Simulation summary

1. Lu2PdAg (P4/mmm, tetragonal), +1.5% strain along [110], no Poisson relaxation: HSE06 calculated band gap 0.00 eV
2. Li2CaSi (F-43m, cubic): GW (G₀W₀@HSE06) calculated band gap 0.80 eV
3. AgInI4 (I-4, tetragonal), at 3 gigapascals: HSE06 calculated band gap 2.64 eV
4. NbS2 (R-3m, rhombohedral), (0001)-plane biaxial strain: -1.5%: HSE06+D3(BJ) calculated band gap 0.00 eV; vs experimental value: unstrained NbS2 (phase not stated): band gap 0 eV (a metal, no gap)
5. BaPbI (R-3m): HSEsol calculated band gap 0.00 eV
6. BaSrNb2O6 (Fm-3m, cubic), at 10 gigapascals: HSE06 calculated band gap 0.00 eV
7. ZnCdAt4 (P2221, orthorhombic): r²SCAN calculated band gap 2.16 eV
8. NbN (I41md, tetragonal), +2.4% equibiaxial strain in (001), other strain components zero: LDA calculated band gap 0.44 eV; vs experimental value: unstrained NbN (phase not stated): band gap 0 eV (a metal, no gap)
9. monoclinic AlNbO4, uniaxial strain ∥ [010]: +1.5%: PBE0+SOC calculated band gap 5.84 eV
10. CaZnAs (C2/m, monoclinic): r²SCAN calculated band gap 0.63 eV
11. SnSiGe2 (P3m1, trigonal), at 1.5 gigapascals: HSE12s calculated band gap 0.00 eV
12. HfO2 (P42/nmc, tetragonal), uniaxial strain ∥ [110]: -1%: HSE06 calculated band gap 6.32 eV; vs experimental value: HfO2 (phase not stated): band gap 5.6 eV (approximate, gate dielectric)